Calculations on InAl2F9 (indium aluminum fluoride) (space group #150) with r2SCAN meta-GGA yield a rms displacement at 298 K (In, c) of 0.065 Å, a rms displacement at 298 K (In, perpendicular to c) of 0.078 Å, a rms displacement at 298 K (Al, c) of 0.067 Å, a rms displacement at 298 K (Al, perpendicular to c) of 0.075 Å, a rms displacement at 298 K (F, c) of 0.105 Å and a rms displacement at 298 K (F, perpendicular to c) of 0.107 Å.

Calculations on Ba2ZrMoO6 (barium zirconium molybdenum oxide) (space group #139) with r2SCAN+U yield a rms displacement at 298 K (Ba, c) of 0.078 Å, a rms displacement at 298 K (Ba, perpendicular to c) of 0.080 Å, a rms displacement at 298 K (Zr, c) of 0.055 Å, a rms displacement at 298 K (Zr, perpendicular to c) of 0.055 Å, a rms displacement at 298 K (Mo, c) of 0.050 Å and a rms displacement at 298 K (Mo, perpendicular to c) of 0.052 Å.

With r2SCAN+U, we obtain for InCrB2O6 (space group #148) a rms displacement at 298 K (O, c) of 0.081 Å and a rms displacement at 298 K (O, perpendicular to c) of 0.065 Å.

With r2SCAN meta-GGA, we obtain for the Fe-Co-Al compound Fe3Co4Al (space group #123) a rms displacement at 298 K (Fe, c) of 0.057 Å, a rms displacement at 298 K (Fe, perpendicular to c) of 0.057 Å, a rms displacement at 298 K (Co, c) of 0.057 Å, a rms displacement at 298 K (Co, perpendicular to c) of 0.058 Å, a rms displacement at 298 K (Al, c) of 0.062 Å and a rms displacement at 298 K (Al, perpendicular to c) of 0.064 Å.

With r2SCAN+U, we obtain for V2S3O12 (space group #15) a rms displacement at 298 K (V, a) of 0.066 Å, a rms displacement at 298 K (V, b) of 0.079 Å, a rms displacement at 298 K (V, c) of 0.072 Å, a rms displacement at 298 K (S, a) of 0.075 Å, a rms displacement at 298 K (S, b) of 0.079 Å and a rms displacement at 298 K (S, c) of 0.070 Å.

With r2SCAN meta-GGA, we obtain for Ag5BS4 (space group #59) a rms displacement at 298 K (S, a) of 0.109 Å, a rms displacement at 298 K (S, b) of 0.120 Å and a rms displacement at 298 K (S, c) of 0.108 Å.

Calculations on In2CdGeAs4 (space group #121) with r2SCAN+rVV10 yield a rms displacement at 298 K (As, c) of 0.104 Å and a rms displacement at 298 K (As, perpendicular to c) of 0.100 Å.

Calculations on Li8TaO6 (lithium tantalum oxide) (space group #2) with r2SCAN meta-GGA yield a rms displacement at 298 K (O, a) of 0.080 Å, a rms displacement at 298 K (O, b) of 0.081 Å and a rms displacement at 298 K (O, c) of 0.080 Å.

Calculations on Sr5Sn2As6 (strontium tin arsenide) (space group #55) with r2SCAN+rVV10 yield a rms displacement at 298 K (Sr, a) of 0.104 Å, a rms displacement at 298 K (Sr, b) of 0.101 Å, a rms displacement at 298 K (Sr, c) of 0.108 Å, a rms displacement at 298 K (Sn, a) of 0.094 Å, a rms displacement at 298 K (Sn, b) of 0.095 Å and a rms displacement at 298 K (Sn, c) of 0.093 Å.

With r2SCAN+rVV10, we obtain for Ba2Ca2P2O (space group I4/mmm) a rms displacement at 298 K (Ba, c) of 0.093 Å, a rms displacement at 298 K (Ba, perpendicular to c) of 0.104 Å, a rms displacement at 298 K (Ca, c) of 0.107 Å, a rms displacement at 298 K (Ca, perpendicular to c) of 0.091 Å, a rms displacement at 298 K (P, c) of 0.093 Å and a rms displacement at 298 K (P, perpendicular to c) of 0.094 Å.

Calculations on La5Pt2O12 (lanthanum platinum oxide) (space group #12) with r2SCAN meta-GGA yield a rms displacement at 298 K (O, a) of 0.083 Å, a rms displacement at 298 K (O, b) of 0.079 Å and a rms displacement at 298 K (O, c) of 0.086 Å.

With r2SCAN meta-GGA, we obtain for SmRbP4O12 (space group #15) a rms displacement at 298 K (Rb, a) of 0.221 Å, a rms displacement at 298 K (Rb, b) of 0.121 Å, a rms displacement at 298 K (Rb, c) of 0.128 Å, a rms displacement at 298 K (Sm, a) of 0.074 Å, a rms displacement at 298 K (Sm, b) of 0.080 Å and a rms displacement at 298 K (Sm, c) of 0.074 Å.